Computed values

reaction Rh(MeCp)(chd)* → Rh(MeCp)* + chd* on Rh(211) precovered with 7.9 O per nm², 1.78 nm² cell, chd: 1,3-cyclohexadiene
functional: r2SCAN+rVV10//rev-vdW-DF2
remark: the same calculation in rev-vdW-DF2 missed its lab check on clean surfaces' barriers; the layer rearranges into a higher form than its reference, and a lower one may exist; an adsorbate's ring lies on the surface, and has nearly left its metal; the barrier may be too high, as the path starts above the reactants' lowest state; the surface itself rearranges; the slab's lower magnetic state isn't used
activation barrier from the adsorbed reactant: 0.72 eV